Formula; Symmetry; Case; Theory; Remark; Result
NiGaO₃; -; thin film exposing the (001) face, t_film ≈ 9 Å, surface ∥ parent {0001}_hex, In replacing the outermost Ga; r2SCAN; -; ionisation energy 4.64 eV
Sc₃AlO; Pmmm, #47; -; SevenNet-l3i5 (machine-learned potential); doubtful: it relaxed to a cell whose proportions differ from the given one's by over 8%; "VRH shear modulus G 30.11 GPa; modulus of elasticity (Hill average) 80.11 GPa; Voigt-Reuss-Hill Poisson ratio ν_VRH 0.330; longitudinal sound speed in the polycrystalline material 5.898 km/s; transverse sound velocity vt of the polycrystalline aggregate 2.970 km/s; Debye temperature derived from elastic moduli 383.4 K"
marcasite-type ruthenium dinitride(100); -; 4.1 Å thin film; PBEsol+DMFT; -; "largest screened d-shell local moment in the paramagnetic phase 0.203 μB; highest instantaneous on-site magnetic moment of the d electrons 1.579 μB; mass enhancement factor 1.232"
CaHgSn; P63mc; (11-20) surface, 9.6 Å film; PBEsol; -; surface formation energy 0.80 J/m²
Ba₂CrO₃F; P4/nmm, #129; Va_Ba⁰ defect (next to 5 F and 4 O), 28 atoms per supercell; LDA+U; -; "calculated widest band gap in the vicinity of the Fermi level 0.341 eV; calculated HOMO-LUMO gap 0.000 eV"
GaAl₃AsP₂Bi; Cm, #8; -; PET-OMAD-S (machine-learned potential); -; B0 64 GPa
In2Sb2Se3Te3; C2/m; sheet, 1 layer; HSE06+D3(BJ); -; WF 5.58 eV
CsKIn₂I₄; P2/m, #10; -; r2SCAN+rVV10; -; "calculated widest band gap in the vicinity of the Fermi level 2.441 eV; calculated HOMO-LUMO gap 2.441 eV"
Mg₂SeI₂; P-3m1, #164; 2D form, 2-layer-thick film; HSE06+D3; -; ionisation energy 6.74 eV
ordered Hg₀.₅Zn₀.₅Se; Pmn2₁, #31; -; HSE06; -; "calculated widest band gap in the vicinity of the Fermi level 0.813 eV; calculated HOMO-LUMO gap 0.813 eV"
K2PdNiH6; P-3m1; (11-20) surface, 11.2 Å film; GAM; doubtful: it includes the strain energy of another functional's geometry; surface formation energy 0.32 J/m²
Sc₄Ag₂CuAl; R-3m, #166; Mg_Ag defect, substituted fraction x = 1/8; HSE06; -; substitutional energy 0.46 eV